DFT results

HSEsol gives Nb7W [I4/mmm] a density of electronic states g(E) within roughly 0.2 eV on either side of the Fermi level of 0.978 states/eV per atom.
PBEsol predicts that MnFe3Pd [I4mm] (remark: doubtful) has a density of electronic states g(E) within roughly 0.2 eV on either side of the Fermi level of 1.140 states/eV per atom.
LAK predicts that alpha-titanium (+1% biaxial strain in the (11-20) plane) has a density of electronic states g(E) within roughly 0.2 eV on either side of the Fermi level of 0.841 states/eV per atom and an average v_F of 3.179 10⁵ m/s.
MS0 gives La2Fe2Al2C [C2/m] a density of electronic states g(E) within roughly 0.2 eV on either side of the Fermi level of 0.563 states/eV per atom.
PBEsol+SOC predicts that NpPd2Si2 [I4/mmm] (+1.2% biaxial strain in the (110) plane) (remark: not the ground state) has a density of electronic states g(E) within roughly 0.2 eV on either side of the Fermi level of 1.524 states/eV per atom, a maximum site-projected spin moment of 3.105 μ_B and a magnitude of the largest atomic orbital magnetic moment of 3.098 μ_B.
HSE06 gives Hf2ZrSe3Te3 [P3m1] a density of electronic states g(E) within roughly 0.2 eV on either side of the Fermi level of 0.111 states/eV per atom.
PBEsol predicts that Y2Ga2Sn2N [I4/mmm] has a density of electronic states g(E) within roughly 0.2 eV on either side of the Fermi level of 0.362 states/eV per atom.
HISS+SOC gives yttrium monocarbide [P-6m2] a density of electronic states g(E) within roughly 0.2 eV on either side of the Fermi level of 0.311 states/eV per atom, an average v_F of 6.188 10⁵ m/s and a total-energy difference E − E_Cmcm of 477.0 meV per atom.
r2SCAN predicts that Zr4VC3N2 [R-3m] has a density of electronic states g(E) within roughly 0.2 eV on either side of the Fermi level of 0.249 states/eV per atom.
r2SCAN predicts that Au3Cu [Pm-3m] (remark: doubtful) has a density of electronic states g(E) within roughly 0.2 eV on either side of the Fermi level of 0.319 states/eV per atom.
r²SCAN+rVV10 predicts that Pt2TaS6 [C2/m] has a density of electronic states g(E) within roughly 0.2 eV on either side of the Fermi level of 0.572 states/eV per atom.
HSE06 predicts that Mn4FePtNi4 [P4mm] has a density of electronic states g(E) within roughly 0.2 eV on either side of the Fermi level of 0.189 states/eV per atom, a spin polarization ratio near the Fermi energy of 23.50 % and a maximum site-projected spin moment of 4.068 μ_B.
r²SCAN+SOC gives A15 V3Pd [Pm-3n] (+2.4% shear strain between [110] and [001]) a density of electronic states g(E) within roughly 0.2 eV on either side of the Fermi level of 1.492 states/eV per atom, an elastic strain energy of 1.676 meV per atom and a τ_shear of 1.680 GPa.
HSE12 gives W5Mn3 [I4/mmm] (on the lattice of Fe5Mn3) (remark: doubtful: it relaxed to a cell whose proportions differ from the given one's by over 8%) a density of electronic states g(E) within roughly 0.2 eV on either side of the Fermi level of 0.486 states/eV per atom.
WC predicts that NbRuMo4 [Cmmm] has a density of electronic states g(E) within roughly 0.2 eV on either side of the Fermi level of 0.926 states/eV per atom.
MS0 predicts that Sc3Co2Al4 [P-6] (spins alternating (0001) planes) has a density of electronic states g(E) within roughly 0.2 eV on either side of the Fermi level of 0.491 states/eV per atom, a spin polarization ratio near the Fermi energy of -13.56 %, a maximum site-projected spin moment of 0.920 μ_B and an E − E(FM start) of -12.54 meV per Co atom.
r2SCAN gives Mg2Ni2Si3 [C2/m] (+2% uniaxial strain along [100]) a density of electronic states g(E) within roughly 0.2 eV on either side of the Fermi level of 0.283 states/eV per atom, an elastic strain energy of 2.994 meV per atom and a uniaxial stress (tension positive) of 3.430 GPa.
v2-sregTM predicts that Ca3PtCu [P21/m] has a density of electronic states g(E) within roughly 0.2 eV on either side of the Fermi level of 0.439 states/eV per atom.
r2SCAN predicts that Hg2SnSiAs4 [I-42m] has a density of electronic states g(E) within roughly 0.2 eV on either side of the Fermi level of 0.084 states/eV per atom.
WC gives Cu3Sn [P63/mmc] (remark: doubtful) a density of electronic states g(E) within roughly 0.2 eV on either side of the Fermi level of 0.291 states/eV per atom.
PBEsol gives Fe3N2 [R-3c] a density of electronic states g(E) within roughly 0.2 eV on either side of the Fermi level of 1.222 states/eV per atom, a Voigt–Reuss–Hill shear modulus of 43.87 GPa, a Hill Young's modulus E_H of 126.0 GPa, a C11 of 362.3 GPa, a C12 of 287.5 GPa and a C13 of 327.6 GPa.
r²SCAN+rVV10 gives Ir5Ni3 [I-4m2] (-2.4% biaxial strain in the (001) plane, other dimensions held) a density of electronic states g(E) within roughly 0.2 eV on either side of the Fermi level of 1.400 states/eV per atom.
PBEsol gives IrSn2 [I4/mcm] (on the lattice of CoSn2) a density of electronic states g(E) within roughly 0.2 eV on either side of the Fermi level of 0.299 states/eV per atom.
LDA+SOC predicts that LiMgCoPb [F-43m] (on the lattice of LiMgPtPb) has a density of electronic states g(E) within roughly 0.2 eV on either side of the Fermi level of 0.824 states/eV per atom, a maximum site-projected spin moment of 0.347 μ_B and a magnitude of the largest atomic orbital magnetic moment of 0.059 μ_B.